Computed values

LiVO2(TeO3) (P212121), Si on V's site by r2SCAN with HSE06 band edges → number of unpaired electrons in the +1 charge state 0.00, number of unpaired electrons in the 0 charge state 1, number of unpaired electrons in the -1 charge state 0.00
LiTlNd$_{2}$Mo$_{4}$O$_{16}$ (C2/c), point defect N$_{\mathrm{O}}$, 8f site at (0.15, 0.17, 0.04) by hybrid DFT (HSE06) (remark: further charges may be stable; 4f levels left out) → (3+/2+) thermodynamic transition level above the valence band edge 0.56 eV, (3+/2+) thermodynamic transition level below the conduction band edge 3.25 eV, (2+/+) thermodynamic transition level above the valence band edge 0.69 eV, (2+/+) thermodynamic transition level below the conduction band edge 3.12 eV, (+/−) thermodynamic transition level above the valence band edge 1.11 eV, (+/−) thermodynamic transition level below the conduction band edge 2.70 eV
KLa2Cl7 (Cmmm) by r2SCAN+rVV10 → atomic volume 33.8 Å3/atom
C$_{18}$H$_{6}$F$_{6}$N$_{2}$O$_{4}$ (P2$_{1}$/c), point defect Vac$_{\mathrm{F}}$, 4e site (0.33, 0.02, 0.72) by DD-RSH-CAM (remark: further charges may be stable) → (0/−) thermodynamic transition level above the valence band edge 3.69 eV, (0/−) thermodynamic transition level below the conduction band edge 1.09 eV